Calculated properties

GGA-PBEsol gives olivine LiCdPO4 (-2.25% uniaxial deformation along [100]) a largest O–ligand distance in the first coordination shell of 1.567 angstrom and a ⟨ε_⊥⟩ of 0.699 %.
GGA-PBEsol predicts that La2FeCoO6 (space group P-1, No. 2) (+1.5% uniaxial deformation along [100]) has a largest O–ligand distance in the first coordination shell of 1.978 angstrom and a ⟨ε_⊥⟩ of -0.429 %.